DFT results

Task: estimate the DFT (r2SCAN) result for the point defect Hf_{Zr}^0 in rhombohedral Hf2ZrCr2N5 [R-3m] (relative to the pure elements, supercell of 40 atoms).
Answer: ΔE_f 0.21 eV

Q: What does DFT (r2SCAN) give for O substituting for N in Y5N [R-3m] (1 in 4)?
A: The energy of substitution is -2.33 eV.

Task: estimate the hybrid DFT (HSE06) result for a (11-20) slab of rhombohedral La2NiCuO6 [R-3] (d_slab = 5.4 Å).
Answer: total magnetic moment per atom 0.10 μB/atom

Task: estimate the DFT (r2SCAN) result for the point defect V_{P}^0 (next to 6 Co and 3 Sc) in trigonal ScCoP [P31m] (27 atoms/cell).
Answer: DOS near E_F (about ±0.4 eV) 0.257 states/eV per atom, spin polarisation of the electronic states near the Fermi level -12.89 %, net spin magnetic moment per cell 8.375 Bohr magnetons and maximum spin magnetic moment on a single atom 1.329 Bohr magnetons

Task: estimate the DFT (r2SCAN) result for orthorhombic MoW2Ni3P3 [Amm2].
Answer: atomic volume 12.1 Å^3/atom

Q: What does hybrid DFT (HSE06) give for MgAl4O7 [C2/c]?
A: The computed largest spacing between adjacent energy levels near the Fermi level is 6.179 eV and the computed energy separation between the highest filled and lowest empty states is 6.179 eV.

Q: What does HISS give for the (001) surface of Ti3Zn2O [P4132] (6.7 Å film)?
A: The computed bandgap is 0.00 eV.

Q: What does DFT (r2SCAN) give for Sr2Na4SeS3 [Cm]?
A: The energy of mixing ΔE_mix (reference states: SrNa2S2 and SrNa2Se2, both in space group P-3m1) is 4.123 meV per atom.

Q: What does rev-vdW-DF2 give for TaVMo2S6Se2 [Pm]?
A: The ΔE_f is -0.99 eV/atom.

Q: What does DFT (r2SCAN) give for triclinic Au2SiSb5Se6 [P1] (pair in the middle configuration)?
A: The DOS near E_F (about ±0.4 eV) is 0.296 states/eV per atom.

Q: What does DFT-PBEsol give for MgAu4Zn2Al [R-3m]?
A: The ΔE_f is -0.37 eV/atom.

Q: What does DFT (LDA) give for a neutral Rb vacancy (next to 4 As, 2 Cs, 4 Cu and 5 Rb) in CsRb3Cu2As2 [Pm] (32-atom cell) (remark: doubtful: the moment doesn't fit the electron count, so bands are partly filled on this k-mesh)?
A: The computed largest spacing between adjacent energy levels near the Fermi level is 0.713 eV and the computed energy separation between the highest filled and lowest empty states is 0.000 eV.